Task: estimate the DFT (LDA) result for a Sn dopant on a S site (Sn_{S}) in 1T-vanadium disulfide (1 in every 18 substituted) (remark: doubtful: it includes the strain energy of another functional's geometry).
Answer: ΔE_sub 2.4 eV

Q: What does SevenNet-l3i5+D3(BJ) (machine-learned potential) give for the neutral Ge vacancy (V_{Ge}) in GeNaP (#156) (72-atom supercell, elemental reference states)?
A: The E_f is 1.3 eV.

Q: What does DFT-HSE06 give for the (11-20) surface of Mn4GaC2As (P-6m2) (5.8 Å film)?
A: The calculated electronic band gap is 0.0 eV.

Q: What does DFT-HSE06 give for a C dopant on a N site (C_{N}) in N4ScZr4 (#87) (1 in every 16 substituted)?
A: The ΔE_sub is 1.4 eV.

Task: estimate the DFT (LDA) result for the (100) surface of YRhBi2 (P4/nmm) (11.3 Å film) (remark: doubtful: it includes the strain energy of another functional's geometry).
Answer: E_surf 0.9 J/m^2

Q: What does r2SCAN+rVV10 give for the (10-11) face of Cl6Mn2Pb (#162) (d_slab = 12.4 Å) (remark: doubtful: it includes the strain energy of another functional's geometry)?
A: The E_surf is 0.3 J/m^2.

Task: estimate the DFT-HSE06 result for the neutral O vacancy (V_{O}) (6-fold site) in murdochite-type Mg6MnO8 (30-atom supercell).
Answer: mean radial displacement of the defect's first coordination shell (positive outward) 0.010 angstrom and maximum displacement of a host atom from its unrelaxed position 0.013 angstrom

Task: estimate the DFT-PBEsol result for a Bi dopant on a Ca site (Bi_{Ca}) in infinite-layer CaCuO2 (1 in every 8 substituted).
Answer: ΔE_sub 3.9 eV

Q: What does DFT-r2SCAN give for sodium manganese pyrophosphate (Na2MnP2O7) (#2)?
A: The maximum local spin moment is 4.404 μ_B.

Task: estimate the DFT-PBEsol result for zinc telluride (ZnTe) (#216).
Answer: ω_max(Γ) of the simulation cell 183.9 cm^-1

Task: estimate the BEEF-vdW result for PtAg2 (P2/m).
Answer: DOS within ~0.4 eV of EF 0.399 states/eV per atom

Task: estimate the PET-MAD-S 1.6 (machine-learned potential) result for Sc4Rh2Ga (R-3m) (remark: without LO-TO splitting).
Answer: highest optical phonon frequency at Γ 256 cm^-1